Calculated properties

r²SCAN+D3(BJ) gives an ultrathin sheet of Mo2VSe5Te (Cm) (number of layers: 2) an average DOS within approximately ±0.2 eV of the Fermi level of 0.123 states/eV per atom, a DOS spin polarization near EF of -23.09 % and a maximum site-projected spin moment of 0.912 μ_B.

hybrid DFT (HSE06) gives Ca2Rh(101) (I4/mcm) (film 4.6 angstroms in thickness) an average DOS within approximately ±0.2 eV of the Fermi level of 0.488 states/eV per atom.